First-principles data

| crystal | symmetry | system | method | remark | result |
|---|---|---|---|---|---|
| interstitial-type H defect near the interface of a monoclinic HfO₂(001) layer on non-crystalline SiO₂ | - | amorphous SiO₂ layer, 4.4 Å away from interface 2, bonded to 1 oxygen when the charge is +1 and to 1 silicon when it is -1 | r2SCAN | one site in one model; a metastable level in HSE06; the same calculation in HSE06 missed its lab check | 0/-1 transition energy with respect to the valence-band top of monoclinic HfO₂ 1.84 eV |
| low quartz (SiO₂) | - | carbon substituting for oxygen complexed with magnesium substituting for silicon, charge 0, spin 1, about C1 symmetry, nucleus: C with 1 O at 1.35 Å and 1 Si at 1.84 Å, part of the defect and with the most spin | HSE06 | the ground state is unsure | ¹³C hyperfine A-tensor eigenvalue closest to zero 112 MHz; middle principal component of the carbon-13 HFC tensor (ordered by magnitude) 222 MHz; principal ¹³C hyperfine coupling constant of largest magnitude 237 MHz; core polarisation term of the ¹³C isotropic HFCC -83.4 MHz |
| bare m-HfO₂(1̄11) surface | - | recoil ejection of O from the surface, kick 25° from the outward normal at a random open azimuth to the O atom, which has 2 O-Hf bonds to the surface and is outermost, 1.31 nm² cell at 0 K | r2SCAN molecular dynamics | not checked against measurements | outward kinetic energy of the emitted oxygen atom far from the surface, estimated for a recoil of 11.14 eV 0.21 eV; outward kinetic energy of the emitted oxygen atom far from the surface, estimated for a recoil of 11.89 eV 0.84 eV; outward kinetic energy of the emitted oxygen atom far from the surface, estimated for a recoil of 15.55 eV 3.82 eV |
| VSi₂ | No. 180 | vacancy-mediated Si self-diffusion jump, 2.56 Å hop along (0.33, 0.65, 0) in fractional coordinates | PBEsol | not checked against measurements | forward hop barrier 0.53 eV |
| hydroxylated α-Al₂O₃(0001) surface with 15.3 bridging OH groups per nm² | - | ordered monolayer of the aminosilane C22H49NSi (O-H* + R-SiMe2(NMe2) → O-SiMe2R* + HNMe2, R = octadecyl), areal density 2.04 nm⁻², 2-molecule supercell | r2SCAN+rVV10 on rev-vdW-DF2 geometries | this kind of calculation missed its lab check; such changes were mostly too negative | work function shift relative to the uncoated surface, from the vacuum potential step in the absence of band bending 0.39 eV |
| gas-phase EI fragmentation CuClBr + e⁻ → [CuCl]⁺ + Br + 2e⁻ | - | - | PBE0-D3(BJ)//ωB97X-D3(BJ) | not checked against measurements | thermodynamic threshold (T = 0 K) 12.28 eV |
| vapor-phase abstraction reaction of SiH₂Cl₂ with oxygen atoms producing SiHCl₂ and OH | - | - | ωB97X-D3(BJ) | - | d(Si-H) for the reacting bond of reactant 1 1.47 Å; Mayer bond order in reactant 1 of the Si–H bond involved in the reaction 0.94; Hirshfeld atomic charge on silicon in reactant 1 0.35 e |
| beta-Si3N4 | P63/m | B on Si's site next to P on Si's site, charge +1, spin 1/2, about C1 symmetry, nucleus: N with 3 Si at 1.74 to 1.75 Å, 2.77 Å from the atom with the most spin | r2SCAN on HSE06 geometries | - | C_Q(¹⁴N) -1.32 MHz; atomic spin population (Voronoi partitioning) 0.110 electrons |